Computed values

Hf2CH (R-3m), (11-20) surface, 8.2 Å film
functional: GGA-PBEsol
near-Fermi-level density of states (DOS, window half-width ≈ 0.2 eV): 0.530 states/eV per atom